Calculated properties

formula; case; functional; remark; adsorption energy before reaction (negative if bound) [eV]; reaction energy (from the separated reactants to the product) [eV]
otherwise hydrogen-covered silicon (110) surface; reaction GeCl4(g) → GeCl3* + Cl* (dissociative adsorption) at two bonded surface atoms (bare Si and bare Si), periodic surface cell, 1.25 nm²; HSE06-D3(BJ)//r²SCAN+rVV10 with a CCSD(T) cluster correction; not checked against measurements; -0.46; -3.06